Calculated properties

In$_{3}$Ga$_{3}$P$_{4}$Sb$_{2}$ (space group P1), neutral Ga vacancy defect ($\mathrm{Vac_{Ga}}$) (next to 1 In, 1 P and 2 Sb), 36 atoms per supercell
functional: HSE06
DOS within ~0.4 eV of E$_{F}$: 0.219 states/eV per atom